Compound	System	Method	Mean length of the stretching bonds [Å]
hydroxylated (101) face of α-cristobalite SiO₂ with 4.9 OH nm⁻² present as single silanols	band of the O-H stretch of hydrogen-bonded OH bonded to Si (one mode per cell) at the reacting site before the step O-HfCl3* + HCOOH → O-HfCl2(O2CH)* + HCl (earlier: HfCl4 binds at O-H and loses Cl as HCl), lateral cell size 1.6 nm²	rev-vdW-DF2	0.981